Calculated properties

TiC (Fm-3m), Os migration by the vacancy mechanism, on Ti's site, paired with a vacancy of Ti / PBEsol on r²SCAN geometries (remark: the same calculation in r2SCAN missed its lab check; a lower path may be missing) / activation energy of diffusion at a fixed vacancy concentration 5.86 eV
cubic HfN (Fm$\bar{3}$m), vacancy-mediated Ir diffusion, substitutional on the Hf site, paired with V_Hf / optB86b-vdW on r²SCAN geometries (remark: the same calculation in r2SCAN missed its lab check) / activation energy of diffusion at a fixed vacancy concentration 2.73 eV